Q: What does r2SCAN ΔSCF on r2SCAN+rVV10 geometries give for a surface Hf atom (bonded to 6 O, and to N of the adsorbate; 1.7 Å below the adsorbate-free surface's top heavy atom; one of 2 alike) beside intact adsorbed Zr(NMe2)4 on hydroxylated monoclinic HfO2(-111) surface (2.3 terminal OH/nm², 2.3 bridging OH/nm²) (coverage 0.76 per nm²) (remark: its lab check passed, but had no case like this; at best metastable, as a reacted form is lower; less sure for a transition metal in a compound)?
A: The core-level Hf 4f7/2 binding-energy shift (relative to the substrate's own line) is -0.06 eV, the initial-state part of the Hf 4f7/2 shift (relative to the substrate's own line) is -0.02 eV and the final-state (screening) part of the Hf 4f7/2 shift (relative to the substrate's own line) is -0.04 eV.